Calculated properties

According to r²SCAN+rVV10, HgSnSe (No. 156) has a D(EF) of 0.13 per eV per atom. At the r²SCAN+rVV10 level, Sr4Ni (No. 64) shows a D(EF) of 0.66 per eV per atom. At the r²SCAN level, V6CrSi (No. 200) shows a D(EF) of 0.53 per eV per atom. According to r²SCAN, Sr2Ni4GeSi (P-3m1) has a D(EF) of 0.54 per eV per atom.